{"compound": "monoclinic Mg₈Zn₂Ga", "space_group": "C2/m", "method": "DFT-r2SCAN", "g(EF) [per eV per atom]": 0.32}
{"compound": "rhombohedral La₂Mg₁₅In₂", "space_group": "R3̄m", "method": "DFT-r2SCAN", "spectral reflectance R(λ) at 450 nm [%]": 71, "spectral reflectance R(λ) at 550 nm [%]": 72, "spectral reflectance R(λ) at 633 nm [%]": 75, "spectral reflectance R(λ) at 650 nm [%]": 75}
{"compound": "rhombohedral SrSn₂As₂", "space_group": "R3̄m", "method": "DFT-HSE06", "computed bandgap energy [eV]": 0.00}
{"compound": "CaPdPt3B", "space_group": "P6/mmm", "method": "DFT-r2SCAN", "elastic shear modulus [GPa]": 61.5, "elastic modulus (E) [GPa]": 164, "ν": 0.34, "calculated density [g cm⁻³]": 12.7, "bulk modulus B [GPa]": 167, "AU": 0.40}
{"compound": "hexagonal Sr₂Ir₁₂Si₇", "space_group": "P6̄", "method": "DFT-r2SCAN", "average volume per atom [Å³ per atom]": 15.2}
{"compound": "cubic NaCe₃Se₄", "space_group": "Pm3̄m", "method": "r2SCAN+rVV10", "cerium 5d density of states at the Fermi energy per eV per cerium atom": 0.57, "cerium 4f density of states at the Fermi energy per eV per cerium atom": 0.49, "selenium 4p density of states at the Fermi energy per eV per selenium atom": 0.033}
{"compound": "Cs2W(O2)4", "space_group": "P21/c", "method": "DFT-r2SCAN", "average volume per atom [Å³ per atom]": 18.2}
{"compound": "monoclinic Sc₃PaS₆", "space_group": "P2₁/m", "method": "DFT-r2SCAN", "N(EF) with SOC [per eV per atom]": 0.43}